Calculated properties

## Y₃O₃ICl₂ [C2/m]
r2SCAN+rVV10 results
calculated energy band gap: 4.86 eV

## AgICl8 [C2/c]
DFT-PBE results
calculated energy band gap: 1.62 eV